Simulation summary

Calculations on C6H8Cl2N4O8 (space group P21/c) with r2SCAN with spin–orbit coupling yield a valence spin splitting of 0.00 meV, a valence spin splitting coefficient α of 0.00 eV Å, a conduction spin splitting of 0.00 meV and a conduction spin splitting coefficient α of 0.00 eV Å. Calculations on BaSr(CN2)Br2 (space group No. 8) with r2SCAN with spin–orbit coupling yield a valence spin splitting of 0.00 meV and a conduction spin splitting of 0.00 meV. Calculations on CsKLi2Te2 (space group No. 99) with r2SCAN with spin–orbit coupling yield a valence spin splitting of 0.00 meV and a conduction spin splitting of 0.00 meV. Calculations on SrY2PdO6 (space group No. 14) with r2SCAN with spin–orbit coupling yield a valence spin splitting of 0.00 meV, a valence spin splitting coefficient α of 0.00 eV Å, a conduction spin splitting of 0.00 meV and a conduction spin splitting coefficient α of 0.00 eV Å. With r2SCAN with spin–orbit coupling, we obtain for ZnSbF5 (space group No. 14) a valence spin splitting of 0.00 meV, a valence spin splitting coefficient α of 0.00 eV Å, a conduction spin splitting of 0.00 meV and a conduction spin splitting coefficient α of 0.00 eV Å. Calculations on C24H28B2N4Ni (space group No. 2) with r2SCAN with spin–orbit coupling yield a valence spin splitting of 0.00 meV, a valence spin splitting coefficient α of 0.00 eV Å, a conduction spin splitting of 0.00 meV and a conduction spin splitting coefficient α of 0.00 eV Å. Calculations on PbMoO3(SeO3) (space group P-1) with r2SCAN with spin–orbit coupling yield a valence spin splitting of 0.00 meV, a valence spin splitting coefficient α of 0.00 eV Å, a conduction spin splitting of 0.00 meV and a conduction spin splitting coefficient α of 0.00 eV Å. With r2SCAN with spin–orbit coupling, we obtain for KPbVO5 (space group C2/c) a valence spin splitting of 0.00 meV, a valence spin splitting coefficient α of 0.00 eV Å, a conduction spin splitting of 0.00 meV and a conduction spin splitting coefficient α of 0.00 eV Å. Calculations on RbGaSiO4 (space group P31c) with r2SCAN with spin–orbit coupling yield a valence spin splitting of 0.00 meV and a conduction spin splitting of 0.00 meV. With r2SCAN with spin–orbit coupling, we obtain for K2CuMgCl5 (space group No. 36) a valence spin splitting of 55 meV, a valence spin splitting coefficient α of 0.43 eV Å and a conduction spin splitting of 0.00 meV. With r2SCAN with spin–orbit coupling, we obtain for SiO2 (space group No. 82) a valence spin splitting of 0.00 meV and a conduction spin splitting of 0.00 meV. Calculations on LiLuTeS (space group P3m1) with r2SCAN with spin–orbit coupling yield a valence spin splitting of 0.00 meV and a conduction spin splitting of 25 meV. Calculations on Rb5ICl4 (space group C2/m) with r2SCAN with spin–orbit coupling yield a valence spin splitting of 0.00 meV, a valence spin splitting coefficient α of 0.00 eV Å, a conduction spin splitting of 0.00 meV and a conduction spin splitting coefficient α of 0.00 eV Å. With r2SCAN with spin–orbit coupling, we obtain for C10H4Cl5NO2S (space group No. 2) a valence spin splitting of 0.00 meV, a valence spin splitting coefficient α of 0.00 eV Å, a conduction spin splitting of 0.00 meV and a conduction spin splitting coefficient α of 0.00 eV Å. Calculations on Na3VO3S (space group R3c) with r2SCAN with spin–orbit coupling yield a valence spin splitting of 0.00 meV and a conduction spin splitting of 0.00 meV. With r2SCAN with spin–orbit coupling, we obtain for InTaF6 (space group No. 166) a valence spin splitting of 0.00 meV, a valence spin splitting coefficient α of 0.00 eV Å, a conduction split off energy of 0.43 eV, a conduction spin splitting of 0.00 meV and a conduction spin splitting coefficient α of 0.00 eV Å.